Simulation summary

With r2SCAN+rVV10, we obtain for CaMgZnP₂ (P3m1) a density ρ of 3.18 g/cm3, a formation energy ΔEcp relative to the most competing phases of 3 meV per atom and a cohesive energy of the solid of 3.55 eV atom⁻¹.
With r2SCAN, we obtain for CdGaAsS (R3m) a formation energy of -0.62 eV atom⁻¹.
With Boltzmann equation in the hybrid HSE06, we obtain for Gd₃YO₆ (R3̄) a relative weight of the Wigner coherence term in κ_lat at 300 K (BTE with the HSE06 hybrid functional) of 4.09 % and a mean relative phonon linewidth at 300 K (HSE06) of 1.8 %.
Calculations on Cu₂MgSiSeS₃ (Cm) with r2SCAN+rVV10 yield a bulk modulus B of 80 GPa.
Calculations on Bi2TiO5 (Cmc21) with DD-RSH-CAM with spin-orbit coupling yield a calculated band gap of 4.41 eV.
Calculations on SmPtGa (Pnma) with anisotropic Eliashberg theory in r2SCAN yield an anisotropic Eliashberg Tc (r2SCAN) of 1.4 K.
Calculations on BaSrMgAs2 (Cmc21) with HSE06 yield a calculated band gap of 1.51 eV.
Calculations on CuSn₂Sb₃ (R3m) with r2SCAN+rVV10 yield a modulus of elasticity in shear of 16 GPa and a Young's modulus E of 44 GPa.